First-principles data

With r2SCAN+rVV10, we obtain for Ge1 Sb2 Se4 in R-3m, #166 (-1.5% uniaxial strain along [0001]) (remark: without LO-TO splitting) a top optical phonon of 209 cm⁻¹.

Calculations on F8 Mg1 Nb1 O2 V1 in Cm, #8 with HSE06+D3(BJ) yield a computed band gap of 4.79 eV.

Calculations on Cu3 P1 Se4 in P-43m, #215 with r²SCAN yield a lowest optical phonon at the zone centre (negative if imaginary) of 58.27 cm⁻¹.

Calculations on Ca2 Cl3 O2 in C2/m, #12 with optB86b-vdW yield a computed band gap of 0.00 eV.

With GGA-PBEsol, we obtain for P2 Pt1 Si1 in P-4m2, #115 (on the lattice of NiSiP2) a resistivity times mean free path, ρλ (in the basal plane) of 16.42 10⁻¹⁶ Ω m² and a resistivity times mean free path, ρλ (along c) of 23.55 10⁻¹⁶ Ω m².

Calculations on H3 Nb2 Ta1 Te6 in Cm, #8 with r2SCAN+D3(BJ) yield a volume of 20.4 Å³ per atom.

Calculations on BaZnIn3 in I4mm with r2SCAN+SOC yield an energy of formation of -0.48 eV per atom.

Calculations on 1T-NbTe2 (+2.25% uniaxial strain along [11-20]) with vdW-DF2 yield a lowest optical phonon at the zone centre (negative if imaginary) of 94.57 cm⁻¹.

Calculations on Co2PtPdSi2 in P4mm (+1.5% uniaxial strain along [110]) with GGA-PBEsol (remark: without LO-TO splitting) yield a top optical phonon of 434 cm⁻¹.

Calculations on S1 Se2 Sr3 in P-3m1, #164 with GGA-PBEsol (remark: without LO-TO splitting) yield a top optical phonon of 231 cm⁻¹.

Calculations on Cd1 Mg3 Zn1 in Imm2, #44 (at 1.5 GPa) with r²SCAN yield a longest distance from Mg to its first shell of neighbours of 3.334 Å and a change in volume of -2.876 %.

With TM, we obtain for K2SeO4 in I4/mmm (on the lattice of K2TeO4) a density of states within about 0.2 eV of the Fermi level of 0.246 states/eV per atom.